First-principles data

According to r2SCAN, an O atom (bonded to 1 In, 1 Ga and 2 Zn; 2.42 Å from the defect) at an O vacancy holding one H (charge -1; as H on metal; the missing O was bonded to 2 In and 1 Zn; nearest metals In at 2.0 Å, In at 2.1 Å, Zn at 2.4 Å, Ga at 2.8 Å and Ga at 2.9 Å) in amorphous InGaZnO4 (remark: not checked against measurements; a learned potential made the glass; metals trap two of the electrons, and in HSE06 such forms are almost never as stable as charge +1; without the cell's charged background, about 0.2 eV higher per unit of positive charge; with the core hole its sign may differ) has an initial-state O 1s binding-energy shift (relative to its element's mean in the defect-free film) of 0.31 eV and an initial-state O 1s binding-energy shift (relative to the same atom without the defect) of 0.30 eV.